DFT results

When an O atom (bonded to 2 Ga and 1 Zn; 3.90 Å from the defect) at interstitial H (charge +1; as a hydroxyl; nearest metals Ga at 2.3 Å, Zn at 2.4 Å, Zn at 2.5 Å, Zn at 2.6 Å and In at 3.1 Å) in amorphous InGaZnO_x (In/Ga/Zn molar ratio 1/1/2) is calculated with LAK on r²SCAN geometries (remark: such values missed their lab check; a learned potential made the glass; the sign means little, as η is near 1), the ¹⁷O NMR quadrupolar coupling parameter C_Q is 3.54 MHz.
When the surface reaction AlH(CH3)2Cl* + Ti(CH3)Cl2* → Ti(CH3)2Cl2* + AlH(CH3)Cl* on the Al-terminated γ-TiAl(110) surface is calculated with RPBE//rev-vdW-DF2 (remark: a bond is so stretched that an adsorbate may be little more than its pieces; may include the slab's own magnetism; close to its periodic image, so may depend on the cell's size; a lower path, on which other bonds change too, may exist; the barrier may be far too high, as the path may not begin at the reactant's lowest pose; only an estimate, as no saddle converged), the E_TS − E_IS, with the reactants adsorbed separately as the initial state is 1.04 eV.
When the reaction O-H* + Ru(EtCp)(dmpd) → O-Ru(EtCp)* + Hdmpd (Ru(EtCp)(dmpd) = (2,4-dimethylpentadienyl)(ethylcyclopentadienyl)ruthenium) at a full inhibitor layer of bis(dimethylamino)dimethylsilane (bound by SiMe2(NMe2)2 + H* → SiC4H12N* + C2H7N; 2.1 per nm²) on a-SiO2 (4.1 OH/nm²) (supercell area 1.45 nm², p_gas = 10 Pa) is calculated with transition-state theory on HSE06-D3(BJ)//r²SCAN+rVV10 (remark: not checked against measurements; one patch of a glass that a learned potential made; the slab has a lower form; with estimated vibrations), the log10 of the site-normalised net rate (s⁻¹) at 150 °C, parallel reactions not considered is -14.5, the log10 of the site-normalised net rate (s⁻¹) at 250 °C, parallel reactions not considered is -10.7 and the log10 of the site-normalised net rate (s⁻¹) at 350 °C, parallel reactions not considered is -8.2.
We ran rev-vdW-DF2 on CpH adsorbed on bare Rh(111) (coverage 1.01 per nm², intact) and found that its shortest bond from adsorbate C to surface Rh is 2.12 angstrom.
When a Hf atom (in Cl3Hf; bonded to 3 Cl, and to Si of the surface) of the adsorbed product of the step Si-H* + HfCl4 → Si-HfCl3* + HCl on Si(111), with one H on each top Si atom (coverage 0.87 per nm²) is calculated with r²SCAN+rVV10 (remark: the product may have lower forms), the length of the Hf–Cl bond is 2.30 angstrom, the Hf(adsorbate)-Si(surface) bond distance is 2.69 angstrom and the Δz above the uppermost heavy atom of the adsorbate-free surface is 2.8 angstrom.
We ran PBE0-D3(BJ)//ωB97X-D3(BJ) on gaseous PH2(SiMe3) (name: (trimethylsilyl)phosphine) (remark: not checked against measurements) and found that its vertical ionization energy is 8.96 eV and its IE_ad is 8.15 eV.
When Ga on N's site in free-standing monolayer h-BN is calculated with HSE06 hybrid DFT (remark: a further charge may be stable), the charge state with the lowest formation energy at midgap E_F is 0.00 e, the upper limit of the stable charge-state range is 1 e and the most negative stable charge state is -1 e.
When the Σ61 (954)[-111] symmetric tilt grain boundary in bcc Ta is calculated with PBEsol + Landauer transport (remark: the same calculation in r2SCAN missed its lab check; may depend on the cell's size), the Sharvin-corrected specific resistance is 0.503 fΩ m², the mean electron reflection probability is 47.1 % and the Landauer–Büttiker conductance per unit area is 0.9375 ×10¹⁵ S/m².
When gaseous Si(OH)4 (name: tetrahydroxysilane) is calculated with ωB97X-D3(BJ), the Hirshfeld partial charge on silicon is 0.56 e and the charge on each hydroxyl ligand (Hirshfeld) is -0.14 e.
When gaseous BF3(py) (name: trifluoro(pyridine)boron) is calculated with ωB97M-V//ωB97X-D3(BJ) (remark: not checked against measurements), the vertical ionization energy is 10.86 eV, the AIE (cation is a loosely bound fragment complex) is 9.99 eV, the vertical electron affinity EA_v is 0.49 eV, the electron affinity (adiabatic) is 0.94 eV and the E(neutral) − E(anion) at the anion's equilibrium geometry is 1.20 eV.
We ran HSE06 hybrid DFT on an N atom (bonded to 3 Si at 1.75 to 1.79 Å; 2.9 Å from the defect's centre; 2.9 Å into the amorphous Si3N4 from the interface) at interstitial H (charge +1; 1.5 Å into the amorphous Si3N4 from the interface) in a stack of Si3N4 layer on the (001) surface of silicon (remark: one small model of the interface) and found that its nitrogen partial atomic charge (IAO scheme, ground state) is -1.09 e.
When SiClOC(CH3)(CHC(CH3)(O)) adsorbed on the silicon-terminated (011) surface of IrSi (indexed with b < a < c) is calculated with optB88-vdW//rev-vdW-DF2 (remark: the same calculation in rev-vdW-DF2 missed its lab check), the formation energy, gas references CH4, H2O, SiH4, HCl and H2 is 0.69 eV.
We ran a collision-limit estimate on r²SCAN-D4//PBE0-D3(BJ) on the gas-phase reaction Pt(CO)3(PH3) → Pt(CO)2(PH3) + CO (remark: not checked against measurements) and found that its log10 k_∞ (s⁻¹), upper bound, 200 °C is 9.8, its log10 k_∞ (s⁻¹), upper bound, 300 °C is 11.4 and its log10 k_∞ (s⁻¹), upper bound, 400 °C is 12.5.
When solute Pd at a Σ = 3 (110) twist boundary in BCC Mo (most stable site, solute coverage of 1 atom per 0.84 nm²) is calculated with r2SCAN meta-GGA, the minimum Pd-Mo distance from the solute is 2.69 angstrom, the Bader charge of solute Pd is -0.88 e and the Voronoi cell volume of the Pd solute is 16.1 Å3.
When gaseous RuH(CO)3 (name: tricarbonylhydridoruthenium) is calculated with r²SCAN-D4//ωB97X-D3(BJ) (remark: not checked against measurements), the vertical ionization energy is 9.21 eV, the IE_ad is 7.43 eV, the vertical electron affinity EA_v is 1.92 eV, the electron affinity (adiabatic) is 2.41 eV and the E(neutral) − E(anion) at the anion's equilibrium geometry is 3.15 eV.
When the reaction NH3(g) → NH2* + H* (dissociative adsorption; NH2 goes to the Ga atom and H to the N atom) at two bonded surface atoms (bare Ga and bare N) on unpassivated clean Al0.5Ga0.5N(10-10) surface (1.27 nm² surface cell) is calculated with HSE06-D3(BJ)//r²SCAN+rVV10 (remark: not checked against measurements; one random arrangement of the alloy; the adsorbed state is at another site), the reactant adsorption energy (negative if bound) is -1.98 eV.